DFT results

compound & space group & case & functional & remark & formation energy E$_{f}$ [eV] \\
\hline
UV$_{2}$ & Fd-3m, no. 227 & neutral $\mathrm{Vac_{V}}$, supercell of 24 atoms, under vanadium-rich conditions & MACE-MPA-0 (machine-learned potential) & - & -1.40 \\
Ga$_{3}$Al$_{4}$As$_{7}$ & Imm2, no. 44 & neutral $\mathrm{As_{Al}}$ (site 1 of 2), 28-atom supercell, referenced to the pure elements & vdW-DF3-opt1 & doubtful: it includes the strain energy of another functional's geometry & 2.40 \\
Ta$_{4}$InC$_{2}$As & P-6m2, no. 187 & neutral $\mathrm{In_{As}}$, 32-atom supercell, referenced to the pure elements & MACE-MPA-0 (machine-learned potential) & - & 1.46 \\
CsHgBiF$_{6}$ & P312, no. 149 & neutral $\mathrm{F_{i}}$, 27-atom supercell, referenced to the pure elements & SevenNet-l3i5 (machine-learned potential) & doubtful & -1.77 \\
Ti$_{6}$Ir$_{7}$Al$_{16}$ & Fm-3m, no. 225 & neutral $\mathrm{V_{Ti}}$, 29-atom supercell, referenced to the pure elements & optB86b-vdW & doubtful: it includes the strain energy of another functional's geometry & 2.52 \\
WMoO$_{4}$ & P-6m2, no. 187 & neutral $\mathrm{V_{Mo}}$, referenced to the elemental phases, 24 atoms per supercell, biaxial ε$_{∥}$ = +2% in (0001) & rev-vdW-DF2 & - & 6.00 \\
Si$_{2}$GeSn & Imm2, no. 44 & neutral $\mathrm{V_{Si}}$ (next to 1 Ge, 1 Si and 2 Sn), 32-atom supercell, referenced to the pure elements & DFT (PBEsol) & - & 1.37 \\
Hf$_{4}$NiAl & P4/mcc, no. 124 & neutral $\mathrm{V_{Ni}}$, 24-atom supercell, referenced to the pure elements & HSE06 hybrid DFT & doubtful: it includes the strain energy of another functional's geometry & 2.19 \\
Zr$_{2}$AuZn & I4/mmm, no. 139 & neutral $\mathrm{V_{Zn}}$, 32-atom supercell, referenced to the pure elements & MACE-MPA-0 (machine-learned potential) & - & 1.55 \\
La$_{4}$Pt$_{3}$Zn & Pmm2, no. 25 & neutral $\mathrm{V_{Pt}}$ (site 3 of 3), 32-atom supercell, referenced to the pure elements & optB88-vdW & doubtful: it includes the strain energy of another functional's geometry & 3.05 \\
lead selenide & P-3m1, no. 164 & neutral $\mathrm{V_{Se}}$, supercell of 36 atoms, under lead-rich conditions & PET-OMat-S (machine-learned potential) & - & 0.78 \\
ScRuFe2C & P4/mmm & neutral Fe vacancy, 30-atom cell, from the pure elements & PET-OMat-S (machine-learned potential) & - & 1.24 \\
Ga$_{2}$Al$_{2}$N$_{3}$As & P1, no. 1 & neutral $\mathrm{V_{Al}}$ (site 2 of 4), 32-atom supercell, referenced to the pure elements & PET-OMat-S (machine-learned potential) & - & 4.81 \\
Au2TbSi2 & I4/mmm & neutral antisite Si on the Au sublattice, 25-atom host supercell, chemical potentials taken from the elemental phases & SevenNet-0 (machine-learned potential) & - & 1.15 \\
Hf6C3N2O & P-1 & neutral Hf vacancy (next to 3 C and 3 N), 36-atom cell, from the pure elements & optB88-vdW & doubtful: it includes the strain energy of another functional's geometry & 4.51 \\
Zr$_{4}$TiN$_{5}$ & I4/m, no. 87 & neutral $\mathrm{N_{i}}$, 30-atom supercell, referenced to the pure elements & PET-MAD-S 1.6 (machine-learned potential) & - & 2.60 \\